Mn3IrSi (P213) / r²SCAN / DOS(E_F) 0.43 per eV per atom
SrIr2Ga3 (Cmcm) / r²SCAN / DOS(E_F) 0.35 per eV per atom